Simulation summary

At the r2SCAN+rVV10 level, Rb5InI6 in C2/m, #12 shows an E_f of -1.50 eV/atom. According to HSE06, strontium zinc tantalate in P-3m1, #164 has a computed smallest direct gap of 5.29 eV, a computed band-gap energy (incl. SOC) of 4.91 eV and a computed minimum direct band gap with spin-orbit coupling of 5.22 eV.